Simulation summary

According to r2SCAN, HfZr3Pt2 (P4mm) has a nearest neighbours (Hf–Pt) of 2.86 Å and a nearest neighbours (Zr–Pt) of 2.88 Å.
At the r2SCAN level, Pt₂AlCrO₈ (Immm) shows an electrons per atom (filled shells, Pt 5d) of 7.4, a band centre from the Fermi level (filled shells, Pt 5d) of -4.59 eV, an electrons per atom (filled shells, Al 3p) of 0.6, a band centre from the Fermi level (filled shells, Al 3p) of -5.26 eV, an electrons per atom (filled shells, Cr 3d) of 4.0 and a band centre from the Fermi level (filled shells, Cr 3d) of -3.28 eV.